Simulation summary

Q: What does RPBE+D3+SOC give for orthorhombic CsLaSi4 (No. 20)?
A: The density of states within about 0.4 eV of the Fermi energy is 0.301 states/eV per atom.

Task: estimate the LDA result for a neutral tin-site vacancy (V_Sn) (site 1 of 3) in trigonal Sn3SiGe4 (No. 156) (periodic cell with 32 atoms).
Answer: density of states within about 0.4 eV of the Fermi energy 0.242 states/eV per atom

Task: estimate the PBEsol result for a (001) film of Cu3Al2 (about 10 Å thick ({103} on the underlying tetragonal axes), with Co for the outermost Al).
Answer: net magnetization 0.23 μB/atom

Experiment gives CsCl (Pm-3m) a band gap of 8.3 eV.
Q: What does RPBE give for alpha-CsCl (No. 221)?
A: The calculated bandgap is 5.50 eV.

Task: estimate the PBE+D3(BJ) result for the (010) surface of Mg3ZnO4 (C2/m) (7.6 Å film) (remark: doubtful: it includes the strain energy of another functional's geometry).
Answer: surface energy per unit area 2.46 J m⁻²

Q: What does LDA give for 2H-MoTe2?
A: The m_e* is 0.48 m_0.

Task: estimate the PBE result for a B20 MnSi(001) slab (4.5 Å thick film).
Answer: work function Φ 4.43 eV

In the lab, MgO (Fm-3m) shows a mean surface energy of 1 J/m² (298 K).
Q: What does revTPSS give for a B1 MgO(110) slab (6.0 Å thick film)?
A: The surface energy per unit area is 2.32 J m⁻².

Q: What does PBEsol give for neutral cadmium on the aluminum site (Cd_Al) in cubic ZnCdAl4O8 (No. 216) (28-atom host supercell, chemical potentials taken from the elemental phases) (remark: doubtful)?
A: The formation energy E_f is 7.32 eV.

As measured, Fe (Fm-3m) has a = 3.65 Å (fcc, phase stable above 912 C) and a density of 7.65 g/cm³ (γ, fcc, high-temperature phase).
Q: What does PBE give for gamma-Fe (remark: not the ground state)?
A: The length of lattice vector a is 3.483 angstrom, the density ρ is 8.779 g/cm3, the mean NN distance is 2.463 angstrom and the minimum distance between any two atoms is 2.463 angstrom.

Q: What does PBE+D4 give for a gallium-for-silicon substitution (Ga_Si) in alpha-quartz SiO2 (No. 152) (on 1 of 9 sublattice sites) (remark: doubtful: it includes the strain energy of another functional's geometry)?
A: The substitutional energy is 5.53 eV.

Q: What does r2SCAN give for a rhombohedral GaAlSb2(11-20) slab (No. 160) (8.8 Å thick film)?
A: The CBM depth below vacuum is 3.99 eV.

Task: estimate the PBEsol result for a carbon-for-nitrogen substitution (C_N) in hexagonal ScTaN2 (No. 194) (on 1 of 16 sublattice sites).
Answer: substitutional energy 2.29 eV

Q: What does MACE-MPA-0 (machine-learned potential) give for monoclinic Sn8Se7S (No. 8) (remark: doubtful: it includes the strain energy of another functional's geometry)?
A: The energy of mixing ΔE_mix (reference states: SnS and SnSe, both in space group Pnma) is 0.801 meV/atom.

Q: What does LDA give for a monoclinic CSi4(110) slab (No. 12) (4.8 Å thick film) (remark: doubtful: it includes the strain energy of another functional's geometry)?
A: The surface energy per unit area is 1.19 J m⁻².

Q: What does PBEsol give for a monoclinic RuCoNi(010) slab (No. 11) (5.1 Å thick film)?
A: The net magnetization is 0.69 μB/atom.

Q: What does PBE give for a tetragonal BaMn2P2(101) slab (No. 139) (10.9 Å thick film)?
A: The surface energy per unit area is 1.11 J m⁻².

Task: estimate the PET-OMAD-S (machine-learned potential) result for monoclinic Ti3MoN2 (No. 5).
Answer: volume 12.1 A^3/atom

Task: estimate the MACE-MPA-0 (machine-learned potential) result for a neutral Ni vacancy in Ni3RuSi8 (Pm-3m) (24-atom cell, from the pure elements).
Answer: formation energy E_f 2.21 eV

Q: What does r2SCAN give for a trigonal AlBNP(11-20) slab (No. 156) (11.1 Å thick film)?
A: The IP is 5.09 eV.

In the lab, BaCoO3 (P63/mmc) shows a = 5.645, c = 4.752 Å (BaNiO3 type, X-ray diffraction) and a density of 6.1 g/cm³ (BaNiO3 type).
Q: What does r2SCAN give for 2H-BaCoO3 (No. 194)?
A: The length of lattice vector a is 5.657 angstrom, the c-axis lattice parameter is 4.705 angstrom, the density ρ is 6.220 g/cm3, the mean NN distance is 2.064 angstrom and the mean separation ⟨d⟩ between cobalt and its 6 closest neighbors is 1.871 angstrom.

Task: estimate the PBEsol result for orthorhombic ZrTiN2 (No. 59).
Answer: density of states within about 0.4 eV of the Fermi energy 0.365 states/eV per atom

Q: What does r2SCAN give for a hexagonal Mn3Sn(0001) slab (No. 194) (8.5 Å thick film) (remark: doubtful)?
A: The work function Φ is 4.29 eV.

Task: estimate the SCAN result for a gold-for-cobalt substitution (Au_Co) in rhombohedral CoSi2 (No. 166) (1-in-8 doping, with -1% equibiaxial strain parallel to (111)) (remark: doubtful: it includes the strain energy of another functional's geometry).
Answer: substitutional energy 1.49 eV